## gas-phase reaction Mo(cyclo[CH2CHCHCHCHCHCH])(CO)2 + Si(OH)(NH2)3 → MoH(cyclo[CH2CHCHCHCHCHCH])(OSi(NH2)3)(CO)2, second reactant: a molecular model of a silanol on nitride; surface modeled: silicon nitride
transition-state theory with Eckart tunneling on ωB97M-V//ωB97X-D3(BJ) results
remark: not checked against measurements
log10 of the ratio of reaction rate to collision rate at 100 °C in the high-pressure limit: -8.0
log10 of the ratio of reaction rate to collision rate at 200 °C in the high-pressure limit: -7.8
log10 of the ratio of reaction rate to collision rate at 300 °C in the high-pressure limit: -7.7
log10 of the ratio of reaction rate to collision rate at 400 °C in the high-pressure limit: -7.7

## amorphous indium gallium oxide with an atomic In:Ga ratio of 2:1, O atom (neighbours Ga at 1.85 Å (which has 4 O), Ga at 1.86 Å (3 O), In at 2.14 Å (5 O); 3.01 Å from the defect) at an O vacancy (charge +1; the missing O was bonded to 1 In and 2 Ga; nearest metals Ga at 2.1 Å, Ga at 2.5 Å, In at 2.6 Å, In at 3.3 Å and Ga at 3.3 Å)
HSE06 on r²SCAN geometries results
remark: not checked against measurements; a learned potential made the glass; it may ionize in a larger cell; this form is never the stable one in HSE06
one-third of the trace of the ¹⁷O hyperfine tensor: -78.2 MHz
¹⁷O hyperfine principal value (smallest in magnitude): -71.8 MHz
intermediate-magnitude principal component of the oxygen-17 hyperfine interaction: -72.4 MHz
oxygen-17 principal hyperfine parameter A of largest magnitude: -90.3 MHz